{"formula": "CaCu₂O₂", "sg": "I4₁/amd", "xc": "HSE06 hybrid DFT", "theoretical minimum direct band gap [eV]": 2.75}
{"formula": "Pb₃(BO₃)₂", "sg": "C2/m", "xc": "HSE06 hybrid DFT", "theoretical minimum direct band gap [eV]": 4.15, "theoretical band gap with SOC [eV]": 3.83, "crystallographic density Dx [g/cc]": 6.95, "energy relative to the most stable decomposition products [meV/atom]": 19}
{"formula": "SrTi(BO₃)₂", "sg": "R3̄", "xc": "HSE06 hybrid DFT", "theoretical minimum direct band gap [eV]": 5.01, "theoretical band gap with SOC [eV]": 4.88, "crystallographic density Dx [g/cc]": 3.73, "energy relative to the most stable decomposition products [meV/atom]": 6}
{"formula": "GdTeBr", "sg": "Pmmn", "xc": "HSE06 hybrid DFT", "theoretical minimum direct band gap [eV]": 2.31}
{"formula": "Sr₃Nd₄O₉", "sg": "Cc", "xc": "HSE06 hybrid DFT", "remark": "4f levels left out", "theoretical minimum direct band gap [eV]": 5.40}
{"formula": "CuPO₄", "sg": "C2/c", "xc": "r²SCAN+U", "theoretical minimum direct band gap [eV]": 0.96}
{"formula": "LiZn2F5", "sg": "C2/c", "xc": "HSE06 hybrid DFT", "theoretical minimum direct band gap [eV]": 6.87}
{"formula": "RbCrF6", "sg": "R-3", "xc": "r²SCAN+U", "theoretical minimum direct band gap [eV]": 0.85}
{"formula": "Be₂SnSiAs₄", "sg": "I4̄", "xc": "HSE06 hybrid DFT", "theoretical minimum direct band gap [eV]": 1.68}
{"formula": "thortveitite-type indium pyrosilicate", "xc": "HSE06 hybrid DFT", "theoretical minimum direct band gap [eV]": 4.82, "theoretical band gap with SOC [eV]": 4.75, "crystallographic density Dx [g/cc]": 5.01, "energy relative to the most stable decomposition products [meV/atom]": -12, "experimental value": "density 5112 kg/m³"}
{"formula": "Mg₃TeSe₂", "sg": "Cc", "xc": "HSE06 hybrid DFT", "theoretical minimum direct band gap [eV]": 3.26}
{"formula": "CaIn₂P₂", "sg": "P6₃/mmc", "xc": "HSE06 hybrid DFT", "theoretical minimum direct band gap [eV]": 1.29, "theoretical band gap with SOC [eV]": 1.13, "crystallographic density Dx [g/cc]": 4.45, "energy relative to the most stable decomposition products [meV/atom]": -56}